DFT results

Task: estimate the PBEsol ΔSCF on HSE06 geometries result for an In atom (bonded to 4 O at 2.12 to 2.36 Å and 1 Si at 2.65 Å; 1.9 Å from the defect's centre; 1.1 Å into the amorphous InGaZnO4 from the interface) at an O vacancy (charge 0; 0.4 Å into the amorphous SiO2 from the interface) in a stack of atomistic model 2 of the all-amorphous SiO2-on-InGaZnO4 stack (remark: atoms' shifts narrowly missed their lab check; one small model of the interface; includes a wider rearrangement of the stack).
Answer: core-level In 3d binding-energy shift (relative to the mean line inside the amorphous InGaZnO4 without the defect) -0.02 eV, initial-state part of the In 3d shift (relative to the mean line inside the amorphous InGaZnO4 without the defect) 0.02 eV and final-state (screening) part of the In 3d shift (relative to the mean line inside the amorphous InGaZnO4 without the defect) -0.04 eV

Task: estimate the r2SCAN result for V(Ti) in anatase titanium dioxide (charge -4, atom: Ti with 6 O at 1.80 to 2.17 Å, 2.9 Å from the defect).
Answer: Bader charge of Ti (ground state) 2.29 e and change in the Bader charge of Ti (from the perfect crystal) -0.04 e

Q: What does r2SCAN-D4//ωB97X-D3(BJ) give for the gas-phase dissociative electron attachment e⁻ + GaMe2(OSiH3) → GaMe2⁻ + SiH3O (remark: not checked against measurements)?
A: The thermochemical threshold energy at 0 K is 3.83 eV.

Q: What does B2GP-PLYP-D3(BJ)//ωB97X-D3(BJ) give for the gas-phase dissociation InH(NEt2) → InH + NEt2 (remark: not checked against measurements)?
A: The bond dissociation energy at 0 K is 1.12 eV.

Q: What does RPBE on r2SCAN geometries give for the recoil ejection of OH from the surface of α-quartz SiO2(10-10) with 7.6 vicinal silanols per nm² (kick along the outward normal to the group OH as a whole, which has 1 O-Si bond to the surface and whose O lies 0.01 Å below the highest atom, 1.31 nm² cell at 0 K) (remark: not checked against measurements)?
A: The frozen-atom removal energy (to take neutral OH far away with every atom frozen) is 5.87 eV.

Task: estimate the ωB97X-D3(BJ) result for the gas-phase reaction Al(CH3)3 + Si(OCH3)(OSiH3)3 → Al(OSi(OSiH3)3)(CH3)2 + C2H6 (second reactant: a molecular model of a methoxy group; surface modeled: silica).
Answer: activation entropy at 298 K and 1 bar (from separated reactants, singlet path) -206.0 J/(mol K) and zero-point contribution to the activation enthalpy (from separated reactants, singlet path) 1.5 kJ/mol

Q: What does r2SCAN give for fluorine substituting for oxygen in amorphous gallium zinc oxide with Ga:Zn = 1:1 (at an O site originally bonded to Ga at 1.91 Å, Zn at 1.98 Å, Zn at 2.00 Å, Zn at 2.02 Å) (remark: a learned potential made the glass; not checked against measurements; one site in one model)?
A: The reaction energy of filling the O vacancy (negative if favourable) (from ½F2, charge 0 when empty and +1 when filled, Fermi level at the conduction band minimum) is -5.14 eV and the reaction energy of filling the O vacancy (negative if favourable) (from ½F2, charge +2 when empty and +1 when filled, Fermi level at the conduction band minimum) is -4.05 eV.

Q: What does PBEsol give for the (110)-oriented bcc Mo/CsCl-type RuAl heterojunction (listed from the bottom up, matched at 11:6 surface cells, strained by up to 0.6%, each crystal's close-packed rows turned from the last one's by 9°) (remark: the same calculation in r2SCAN missed its lab check; an idealized interface)?
A: The work of adhesion (between the lower Mo and the upper RuAl) is 4.78 J/m².

Q: What does r2SCAN give for wurtzite AlN with 8.33% Mg and 8.33% Ti on the cation sublattice (stress-free, one quasi-random Al40Mg4Ti4N48 cell)?
A: The longitudinal sound speed along c at open circuit is 10.23 km/s.

Q: What does PBE0-D3(BJ)//ωB97X-D3(BJ) give for the gas-phase ligand exchange Mo(CH2CHCH2)Cp(CO)2 + Zn(C2H5)2 → Mo(C2H5)Cp(CO)2 + Zn(CH2CHCH2)(C2H5) (remark: not checked against measurements)?
A: The transition-state enthalpy at 298 K (relative to the separated reactants, singlet path, step 2 of 2) is 112.7 kJ/mol.

Task: estimate the scalar-relativistic ωB97M-V result for the barium–tungsten neutral-atom pair in isolation (lowest electronic state found, relative to the separate atoms) (remark: not checked against measurements; lacks spin-orbit coupling, which matters here).
Answer: interaction energy (1.2 Å apart) 134.2 eV, interaction energy (1.3 Å apart) 88.06 eV, interaction energy (1.4 Å apart) 57.77 eV, interaction energy (1.5 Å apart) 37.33 eV, interaction energy (1.6 Å apart) 23.70 eV and interaction energy (1.8 Å apart) 8.875 eV

Q: What does scalar-relativistic Hartree-Fock give for the rhodium–lanthanum neutral-atom pair in isolation (lowest electronic state found, head-on collision, by centre-of-mass energy) (remark: not checked against measurements)?
A: The distance of closest approach (at 1 eV) is 1.898 Å, the distance of closest approach (at 3 eV) is 1.798 Å, the distance of closest approach (at 10 eV) is 1.630 Å, the distance of closest approach (at 30 eV) is 1.438 Å, the distance of closest approach (at 100 eV) is 1.199 Å and the distance of closest approach (at 300 eV) is 0.975 Å.

Q: What does transition-state theory on ωB97M-V//r2SCAN+rVV10 with a CCSD(T) cluster correction give for the reaction N-SiH2Cl* + NH3 → N-SiH2(NH2)* + HCl (co-reactant's ligand exchange; following N-H* + SiH2Cl2 → N-SiH2Cl* + HCl; the grafted Si is bonded to one NH of the surface) on β-Si3N4(0001) with 6.0 surface NH2 and 6.0 surface NH species per square nanometre (1.50 nm² cell) (remark: r2SCAN+rVV10 missed its lab check on barriers; the products lie above the transition state)?
A: The log10 of the rate constant of crossing the barrier in s⁻¹ (from the adsorbed state, 300 °C) is 7.0 and the log10 of the rate constant of crossing the barrier in s⁻¹ (from the adsorbed state, 400 °C) is 7.7.

Q: What does r2SCAN+rVV10 on rescaled PBEsol geometries give for the {100}-microfaceted close-packed step (A step) on the (111) surface of scandium trialuminide (L12 structure, unreconstructed, one layer high, from the vicinal (223) surface with terraces 11.6 Å wide, second lowest-energy edge termination in PBEsol at midway chemical potentials, whose least coordinated atom is Al with 7 neighbours, with 0.33 fewer Sc atoms per period than the crystal and its terraces would have) (remark: such dipoles came out smaller than the few measured ones)?
A: The step dipole moment per period (positive if it lowers the work function) is 0.353 D.

Q: What does optB88-vdW//rev-vdW-DF2 give for Al(C2H5)3 adsorbed on Al-terminated Al3Ti(110) precovered with 6.4 I per nm² (1.4 nm² cell) (remark: the same calculation in rev-vdW-DF2 missed its lab check on clean surfaces)?
A: The adsorption energy (negative if bound) is -0.93 eV.

Q: What does r2SCAN + a Boltzmann size-effect model give for B20 PtAl in P213 ((110) top surface, current along [001], single crystal with fully diffuse surfaces) (remark: not checked against measurements; its bulk resistivity comes from a calculation that missed its lab check; leaves out conduction by topological surface states)?
A: The square-wire resistivity at 295 K (5 nm wide) is 96.8 μΩ cm, the square-wire resistivity at 295 K (10 nm wide) is 61.4 μΩ cm and the square-wire resistivity at 295 K (20 nm wide) is 42.2 μΩ cm.

Q: What does DD-r2SCAN give for B on Si's site next to interstitial H in HfSiO4 in I41/amd (in its lowest form at each charge) (remark: not checked against measurements)?
A: The relaxation volume (charge +1, Fermi level at the valence band top) is -3.2 Å³ and the relaxation volume (charge +1, Fermi level at the conduction band bottom) is 0.7 Å³.

Q: What does r2SCAN+rVV10 give for ethanol adsorbed on clean TiN(100) (1.16 nm² cell)?
A: The change in the cell's dipole moment on adsorption (positive if its positive end points outward) is 0.25 e Å, the change in work function on adsorption is -0.40 eV, the zero-point correction to the adsorption energy is 0.04 eV and the harmonic entropy of adsorption (250 °C, 1 bar) is -160 J/(mol K).

Task: estimate the r2SCAN+rVV10 result for pseudomorphic Co on Ir(100) (2 monolayers).
Answer: work function 4.11 eV, shortest distance from the first layer to substrate Ir 2.62 Å, Bader charge per atom of the first layer 0.17 e, magnitude of the top layer's Hirshfeld spin moment per atom 2.09 μB and top layer's d-band centre relative to the Fermi level -1.88 eV

Task: estimate the ωB97X-D3(BJ) result for gaseous Si(SiH3)F⁺ (doublet, cation of: fluoro(silyl)silicon).
Answer: Hirshfeld charge on the central Si atom 0.70 e, Hirshfeld charge on the silyl ligand 0.41 e, Hirshfeld charge on the F atom -0.11 e, Hirshfeld spin population on the central Si atom 0.62, Hirshfeld spin population on the silyl ligand 0.32 and Hirshfeld spin population on the F atom 0.06

Q: What does LAK on r2SCAN geometries give for an O atom (bonded to 3 In and 1 Zn; 2.53 Å from the defect) at an O vacancy (charge +2; the missing O was bonded to 2 In and 1 Zn; nearest metals In at 2.3 Å, Zn at 2.3 Å, In at 2.7 Å, Zn at 2.8 Å and Zn at 2.9 Å) in indium zinc oxide (amorphous, 1 In per 3 Zn) (remark: such values missed their lab check; a learned potential made the glass)?
A: The quadrupole coupling C_Q of ¹⁷O is 1.83 MHz.

Task: estimate the r2SCAN result for the (111) intrinsic stacking fault in boron arsenide in F-43m (repeated every 47 Å) (remark: not checked against measurements).
Answer: computed band gap without the fault 1.375 eV

Task: estimate the PBEsol + non-self-consistent spin-orbit coupling on rescaled r2SCAN geometries result for a suspended (0001)-oriented film, 1.01 nm in thickness, of tantalum nitride in P-6m2 (7 atomic layers, both faces Ta-terminated) (remark: functionals differ widely on its moments).
Answer: density of states at the Fermi level 0.436 states/(eV atom)

Q: What does HSE06 on r2SCAN geometries give for an In atom (bonded to 5 O; 2.62 Å from the defect) at interstitial H (charge +1; as a hydroxyl; nearest metals Ga at 2.4 Å, In at 2.6 Å, Zn at 2.8 Å, Ga at 3.2 Å and Zn at 3.3 Å) in a-InGaZnO4 at a low density of 4.75 g/cm³ (remark: such values missed their lab check, which had only other elements; a learned potential made the glass)?
A: The quadrupole coupling C_Q of ¹¹⁵In is 210 MHz.

Q: What does optB88-vdW//r2SCAN+rVV10 give for the reaction O-H* + RuO4 → O-RuO3(OH)* on amorphous Si2N2O surface model with NH2, OH and NH groups at respective areal densities of 1.7, 3.4 and 3.4 nm⁻² (1.18 nm² cell) (remark: r2SCAN+rVV10 missed its lab check on barriers; an electron probably moves on adsorption; its edge-sharing tetrahedra may be unusually reactive; one patch of a glass that a learned potential made; the slab has a lower form)?
A: The activation barrier (from the adsorbed state) is 1.03 eV.

Task: estimate the HSE06 ΔSCF on r2SCAN geometries result for Rh on Hf's site in HfZrO4 in Pc (polar orthorhombic phase, Hf and Zr in alternate (001) planes, charge -1, atom: O with 1 Rh at 1.99 Å and 2 Zr at 2.02 to 2.16 Å, 2.0 Å from the defect) (remark: such values missed their lab check).
Answer: core-level O 1s binding-energy shift (relative to the same site in the perfect crystal) 0.09 eV and core-level O 1s binding-energy shift (relative to the mean over O's sites in the perfect crystal) -0.14 eV

Task: estimate the TASK result for half-Heusler BiNiMg (remark: not checked against measurements).
Answer: Fermi surface area summed over both spins 27.4 Å⁻², mean Fermi velocity 7.47 ×10⁵ m/s and density of states at the Fermi level 0.470 states/(eV atom)

Task: estimate the ωB97X-D3(BJ) result for the Nb(CH3)3Cl···HCl complex in the exit channel of the gas-phase abstraction reaction between Nb(CH3)3Cl2 and atomic hydrogen (doublet).
Answer: Nb-Cl distance (bond that the reaction breaks) 2.78 Å, Nb-Cl Mayer bond order (bond that the reaction breaks) 0.30, H-Cl distance (bond that the reaction forms) 1.28 Å and H-Cl Mayer bond order (bond that the reaction forms) 0.95

Q: What does r2SCAN give for an H atom (of a hydroxyl; nearest O at 0.975 and 2.18 Å; its O has Zn at 1.99 Å (which has 4 O), In at 2.28 Å (6 O), In at 2.38 Å (4 O)) at interstitial H (charge -1; as a hydroxyl; nearest metals Zn at 2.4 Å, In at 2.6 Å, In at 2.8 Å, In at 2.9 Å and In at 3.1 Å) in amorphous In-Ga-Zn oxide (In:Ga:Zn = 5:1:6) (remark: such values missed their lab check, which had only other elements; a learned potential made the glass; metals trap two of the electrons, and in HSE06 such forms are almost never as stable as charge +1; includes a lasting rearrangement of the glass)?
A: The quadrupole coupling C_Q of ²H is 0.270 MHz and the field-gradient asymmetry η is 0.06.

Q: What does RPBE give for Mg substituting for Mo at the (112)[1-10] symmetric tilt grain boundary in C11b MoSi2 (one solute atom per 0.82 nm²) (remark: not checked against measurements)?
A: The Rice-Wang change in the work of separation per solute atom (negative if embrittling) (solute at its most stable site on either fracture surface) is -1.56 eV.

Task: estimate the r2SCAN+rVV10 result for an isolated Au atom on unsupported graphene with a divacancy whose rim has 4 C sites occupied by O (remark: this method missed its lab check).
Answer: binding energy (at its deepest site, against the free atom, positive if bound) 1.10 eV, energy relative to the free atom (at the transition state for passing through) 1.34 eV, energy relative to bulk Au (at its deepest site) 2.71 eV, energy relative to bulk Au (at the transition state for passing through) 5.15 eV, energy relative to an adatom on the pristine sheet (at its deepest site) -0.60 eV and energy relative to an adatom on the pristine sheet (at the transition state for passing through) 1.84 eV

Q: What does r2SCAN-D4//ωB97X-D3(BJ) give for the gas-phase ion-pair formation e⁻ + CoClBr → CoCl⁺ + Br⁻ + e⁻ (remark: not checked against measurements)?
A: The thermochemical threshold energy at 0 K is 9.17 eV.